Simulation summary

When the F–H complex (F_i–H_i) in m-ZrO2 (charge -1, spin 1/2, about C1 symmetry, nucleus: Zr with 7 O at 2.06 to 2.28 Å, 3.34 Å from the atom with the most spin) is calculated with DFT-HSE06 (remark: not checked against measurements; this charge is never the stable one), the CQ(⁹¹Zr) is -21.2 MHz and the asymmetry parameter η is 0.13.
We ran r2SCAN on HSE06 geometries on interstitial O (O_i) in HfZrO4 (space group Pc, #7) (polar orthorhombic phase, Hf and Zr in alternate (001) planes, charge -1, spin 1/2, about C1 symmetry, nucleus: Zr with 8 O at 2.07 to 2.51 Å, 2.11 Å from the atom with the most spin) (remark: this charge is never the stable one) and found that its CQ(⁹¹Zr) is -42.0 MHz and its net spin within the atom's Voronoi cell is -0.013 electrons.
When a vacancy of Si in ZrSiO4 (space group I41/amd) (charge -1, spin 1/2, about C1 symmetry, nucleus: Zr with 8 O at 1.98 to 2.39 Å, 3.21 Å from the atom with the most spin) is calculated with DFT-HSE06 (remark: the state is in doubt), the CQ(⁹¹Zr) is 28.4 MHz, the asymmetry parameter η is 0.89, the net spin within the atom's Voronoi cell is -0.002 electrons, the site-projected net spin of s character (PAW sphere) is -0.001 electrons and the d-projected spin magnetization within the atom's PAW sphere is -0.002 electrons.